DFT (r2SCAN) gives HfZrMnSi2 (C2/m) an elastic tensor component C$_{44}$ of 120 GPa, an elastic tensor component C$_{55}$ of 96.3 GPa, an elastic tensor component C$_{66}$ of 117 GPa, an elastic tensor component C$_{15}$ of 0.2 GPa, an elastic tensor component C$_{25}$ of -0.8 GPa and an elastic tensor component C$_{35}$ of 6.4 GPa.